Computed values

r2SCAN meta-GGA run on HoMn2 (space group P63/mmc) finished: average QTAIM atomic volume of Ho = 18.2 Å^3, average QTAIM atomic volume of Mn = 20.4 Å^3
r2SCAN meta-GGA run on Na₆VH₈ (space group Fm3̄m, cubic) finished: energy above the hull (EAH) = 0.0 meV per atom, E_coh = 2.28 eV/atom, volumetric mass density = 1.62 g/cm^3
r2SCAN meta-GGA run on ordered Ta₀.₅Nb₀.₅Mo (space group P4/mmm, tetragonal) finished: Nb quadrupolar coupling constant C_Q (absolute value) = 4.52 MHz, highest ν_NQR(Nb) = 0.753 MHz, electric field gradient (EFG) V_zz at molybdenum nuclei = 1.42 ×10²¹ V/m², η of the EFG at Mo = 0.95, Mo quadrupolar coupling constant C_Q (absolute value) = 0.758 MHz, highest ν_NQR(Mo) = 0.202 MHz
r2SCAN+rVV10 run on CsLi₂Cl₂F (space group Cmcm, orthorhombic) finished: electron mass parallel to the b-axis = 0.46 m0, m_e* along a = 0.48 m0, electron effective mass along [001] = 0.54 m0
r2SCAN meta-GGA run on Y₂IrAu₃Al₄ (space group P4̄m2, tetragonal) finished: ω_p = 4.34 eV, RMS Fermi velocity = 5.17 ×10⁵ m/s, ρ_0λ product = 14.3 ×10⁻¹⁶ Ω m², smallest intraband plasma frequency = 3.01 eV, maximum plasma energy ħω_p = 4.87 eV, ρ × λ (best axis) = 11.2 ×10⁻¹⁶ Ω m²
r2SCAN meta-GGA run on TiCu6Zn (space group C2/m) finished: modulus of elasticity in shear = 55.5 GPa, Young's modulus (Y) = 149 GPa, Poisson's ratio ν = 0.34, volumetric mass density = 8.37 g/cm^3, B = 153 GPa, Ranganathan–Ostoja-Starzewski anisotropy index = 2.2
r2SCAN meta-GGA run on MnIn₂IO₈ (space group Cmmm, orthorhombic) finished: energy above the hull (EAH) = 80 meV per atom, E_coh = 3.96 eV/atom, volumetric mass density = 6.24 g/cm^3, spin-orbit-corrected formation energy per atom = -1.285 eV/atom
r2SCAN meta-GGA run on Sc4CuAl3 (space group P4/mmm) finished: absorptive part ε_2 of the interband dielectric function averaged from 800 to 2500 nm = 28
r2SCAN+rVV10 run on Hf₂TiSe₆ (space group C2/m, monoclinic) finished: theoretical bandgap = 0.2 eV
r2SCAN meta-GGA run on TlIn₂AlF₆ (space group P1̄, triclinic) finished: mean Bader effective charge Q_B of Tl = 0.75 e, mean Bader effective charge Q_B of In = 0.96 e, mean Bader effective charge Q_B of Al = 2.63 e, mean Bader effective charge Q_B of F = -0.88 e
HSE06 hybrid DFT run on C₃₂H₂₀Cu₂Mo₄N₄O₁₇ (space group P1̄, triclinic) finished: maximum absolute local magnetic moment on Cu (atomic-sphere integration) = 0.74 μB
r2SCAN meta-GGA run on SrScIn (space group P4/nmm, tetragonal) finished: ω_p = 0.46 eV, RMS Fermi velocity = 1.71 ×10⁵ m/s, ρ_0λ product = 487 ×10⁻¹⁶ Ω m², smallest intraband plasma frequency = 0.45 eV, maximum plasma energy ħω_p = 0.47 eV, ρ × λ (best axis) = 472 ×10⁻¹⁶ Ω m²
r2SCAN+U run on Ba₂CoF₆ (space group P1̄, triclinic) finished: magnetization M = 0.0 μB per atom
r2SCAN meta-GGA run on K₂NaScF₆ (space group I4/m, tetragonal) finished: mean Bader effective charge Q_B of K = 0.90 e, mean Bader effective charge Q_B of Na = 0.90 e, mean Bader effective charge Q_B of Sc = 2.22 e, mean Bader effective charge Q_B of F = -0.82 e
r2SCAN meta-GGA run on Pd₂CuAg (space group R3̄m, rhombohedral) finished: PDOS(E_F) of palladium 4d orbitals per eV per atom of Pd = 0.66, PDOS(E_F) of copper 3d orbitals per eV per atom of Cu = 0.13, PDOS(E_F) of silver 4d orbitals per eV per atom of Ag = 0.032
HSE06 hybrid DFT run on YAgTe₂ (space group P4̄2₁m, tetragonal) finished: theoretical E_g^dir = 1.49 eV, theoretical energy gap including spin-orbit interaction = 1.38 eV, theoretical spin-orbit-corrected direct band-gap energy = 1.41 eV